Simulation summary

InₓAl₁₋ₓN (x = 0.0625)–AlₓGa₁₋ₓN (x = 0.4375) heterointerface grown on GaN(0001) by HSE06+SOC (remark: this method failed a lab check: barrier for holes) => valence band lineup (In₀.₀₆₂₅Al₀.₉₃₇₅N measured from Al₀.₄₃₇₅Ga₀.₅₆₂₅N) -0.268 eV
cubic CaS(100)/InSe(0001) (P6₃/mmc) interface by r2SCAN+rVV10 with HSE06 band edges => valence band lineup (CaS measured from InSe) 0.07 eV, conduction band lineup (CaS measured from InSe) 2.34 eV
Y_Co at the CoSi₂(001)/Si(001) interface with 0.5 ML Co, 2D concentration of 1.69×10¹⁴ atoms per cm² by r2SCAN meta-GGA (remark: another sort of site lies lower; the contact is strongly strained; a lone dopant may differ; an idealized interface; this method failed its lab check) => segregation energy from bulk CoSi₂ -3.74 eV
Sr(111) on MoB(110) (α-MoB structure) by r2SCAN+rVV10 => work of interfacial separation per unit area 2.12 J m⁻², min(W_sep, 2γ_metal) 0.86 J m⁻², wetting angle θ 0 °, separation between the metal and substrate slabs 2.24 Å
Ta3Si on amorphous ZrO2 by r2SCAN meta-GGA (remark: a learned potential made the glass) => work function of the metal surface exposed by separating the interface 3.851 eV, unrelaxed W_ad 2.926 J m⁻²
crystalline MoPt on amorphous HfSiO4 with 4.5 O/nm² between them by r2SCAN meta-GGA (remark: a learned potential made the glass) => work function of the metal surface exposed by separating the interface 5.676 eV, unrelaxed W_ad 1.872 J m⁻²
Li contact on ZnS(110) by r2SCAN meta-GGA => specific interfacial energy -3.45 J m⁻²
cubic YP(100) deposited on rhombohedral MoS₂(0001) by r2SCAN+rVV10 (remark: this method failed a lab check: work of separation) => interface separation energy 0.44 J m⁻²
Li as an interstitial at the interface of SiO2 on Si(001), graded model, 1.69×10¹⁴ per cm² by r2SCAN meta-GGA (remark: a lone dopant may differ; an idealized interface; this method failed its lab check) => segregation energy from bulk Si -1.10 eV
AlAs₁₋ₓPₓ (x = 0.25)–GaAs heterointerface grown on GaAs(001) by HSE06+SOC => conduction band lineup (GaAs measured from AlAs₀.₇₅P₀.₂₅) 0.035 eV, valence band lineup (AlAs₀.₇₅P₀.₂₅ measured from GaAs) -0.671 eV, calculated band gap of AlAs₀.₇₅P₀.₂₅ 1.941 eV, calculated band gap of GaAs 1.304 eV
Ir(001) bonded to KCl(110) (rock salt structure) by r2SCAN+rVV10 with HSE06 band edges => n-SBH 3.00 eV
CoAl(110) bonded to AlF₃(11−20) (rhombohedral trifluoride structure) by r2SCAN+rVV10 with HSE06 band edges => n-SBH 2.79 eV
β-Al₁.₂₅In₀.₂₅Ga₀.₅O₃–β-(AlₓGa₁₋ₓ)₂O₃ (x = 0.375) heterointerface grown on β-Al₀.₇₅Ga₁.₂₅O₃(010) by a dielectric-dependent hybrid+SOC => conduction band lineup (β-Al₀.₇₅Ga₁.₂₅O₃ measured from β-Al₁.₂₅In₀.₂₅Ga₀.₅O₃) 0.068 eV, calculated band gap of β-Al₁.₂₅In₀.₂₅Ga₀.₅O₃ 6.064 eV, calculated band gap of β-Al₀.₇₅Ga₁.₂₅O₃ 5.973 eV
crystalline HfScN2 on amorphous ZrO2 with 4.5 O/nm² between them by r2SCAN with HSE06 band edges (remark: a learned potential made the glass; doubtful) => p-SBH 3.673 eV
β-(AlₓGa₁₋ₓ)₂O₃ (x = 0.625)–β-(AlₓGa₁₋ₓ)₂O₃ (x = 0.125) heterointerface grown on β-Al₀.₅Ga₁.₅O₃(001) by a dielectric-dependent hybrid+SOC (remark: this method failed a lab check: barrier for holes) => valence band lineup (β-Al₁.₂₅Ga₀.₇₅O₃ measured from β-Al₀.₂₅Ga₁.₇₅O₃) -0.186 eV
Cmcm ZrSi2(010) on P21/c HfO2(10-1) by r2SCAN+rVV10 with HSE06 band edges (remark: this method failed a lab check: a barrier's change between two metals on one substrate) => n-SBH 1.36 eV, p-SBH 4.30 eV